Computed values

Crystal  Symmetry  Method  Mean bond length at the S site for 6-fold coordination [Å]
Li2Ag2SO  Immm  PBE  2.457
Mg₂Na₄Se₃S  Fmm2  PBEsol  2.687
SnPb₄SeTe₃S  Imm2  PBE  3.078